Computed values

[r²SCAN+rVV10] tin arsenide (Sn4As3) (space group R-3m, #166), v_As×, site 3a at 0 0 0, As-rich: defect formation enthalpy ΔHf = 1.29 eV
[r²SCAN+rVV10] C20H14N2O2 (space group P-1, #2): nearest-neighbour bond length d(H–O) = 1.00 Å, nearest-neighbour bond length d(C–H) = 1.08 Å, nearest-neighbour bond length d(C–N) = 1.32 Å, nearest-neighbour bond length d(C–O) = 1.34 Å, C–C nearest-neighbor distance = 1.37 Å
[r²SCAN with HSE06 band edges] MgBeSi2P4 (space group I-4, #82), Li_Mg (remark: further charges may be stable): (-/0) defect level above the top of the valence band = 0.45 eV, (-/0) defect level below the bottom of the conduction band = 1.53 eV
[PBE0] beta-Ga2O3 (space group C2/m), Be on Ga's site next to a vacancy of Ga (remark: Be_Ga–v_Ga(-4) may not be converged; Be_Ga–v_Ga can rearrange into a lower defect; v_Ga can rearrange into a lower defect): Eb (Be_Ga′ + v_Ga′′′ ⇌ (Be_Ga–v_Ga)′′′′, positive means attraction) = -0.86 eV
[DFT-r2SCAN] NiRhF6 (space group R-3), (0001) surface, ending in 3 F over Rh, from the bulk band edges: ionization potential (IP) = 9.08 eV
[DFT-r2SCAN] B2 ScRh (space group Pm-3m, #221), v_Sc×, Sc-rich: defect formation energy without geometry optimisation = 3.76 eV, change in total magnetization = 0.0 μ_B
[DFT-HSE06] monoclinic zirconium dioxide, N_O–Ti_Zr complex (remark: shallow levels aren't counted): lowest stable q = -2 e
[DFT-r2SCAN] TiGeO4 (112) surface (space group I-4m2, #119), 2 O termination above TiGe, from the bulk band edges: ionization potential (IP) = 8.40 eV